{"compound": "YSiO", "space_group": "R3̄m", "system": "As_{Si}, site fraction 1/14", "method": "HSE06", "calculated widest DOS gap near the Fermi level E_F [eV]": 1.192, "calculated HOMO-LUMO energy gap ΔE_HL [eV]": 0.000}
{"compound": "Co₂NbMg (1 1 0) surface", "space_group": "Fm3̄m", "system": "4.2 Å thick", "method": "PBEsol", "calculated band-gap energy [eV]": 0.00}
{"compound": "Zr4P3S", "space_group": "R-3m", "system": "Ta substituting for Zr (next to 6 P), 1 in 16", "method": "PBEsol", "remark": "doubtful: the cells may differ in a second way, such as a distortion that only some of them made, so their differences needn't come from the stated change", "DOS within ~0.4 eV of E_F [states/eV per atom]": 0.445}
{"compound": "L12 TiPd3", "space_group": "Pm-3m", "system": "Sb substituting for Ti, 1 in 8", "method": "revTPSS", "remark": "doubtful: it includes the strain energy of another functional's geometry", "substitution energy E_sub [eV]": 0.92}
{"compound": "Al₄Ga₃AgCa₂", "space_group": "P4̄m2", "system": "neutral Alᵢ, 30-atom host supercell, chemical potentials taken from the elemental phases", "method": "r²SCAN+SOC", "remark": "doubtful: it includes the strain energy of another functional's geometry", "formation energy E_f [eV]": 2.01}
{"compound": "Pt7Ni", "space_group": "Fm-3m", "system": "neutral O interstitial, 32-atom cell", "method": "BLYP", "DOS within ~0.4 eV of E_F [states/eV per atom]": 1.376, "spin polarization around the Fermi energy [%]": -16.42, "maximum site-projected spin moment [Bohr magnetons]": 0.779}
{"compound": "Pt₂Te₃", "space_group": "R3̄m", "system": "S_{Te} (site 1 of 3), x_S = 4.17%", "method": "MS-PBEl", "DOS within ~0.4 eV of E_F [states/eV per atom]": 0.326}
{"compound": "In₂RaP₂", "space_group": "P6₃/mmc", "system": "neutral Pᵢ, 30-atom supercell", "method": "r2SCAN", "maximum change in position of a host atom [Å]": 0.093}